Simulation summary

According to r2SCAN, lithium americium oxide (Li3AmO4) (space group I4/mmm) has a magnitude of the Am spin magnetic moment with spin-orbit coupling of 3.55 Bohr magnetons.
At the r2SCAN level, InRhSbO6 (space group P-31c) shows a magnitude of the Rh spin magnetic moment with spin-orbit coupling of 0.46 Bohr magnetons and a net μ_spin (SOC) of 0.98 μB per formula unit.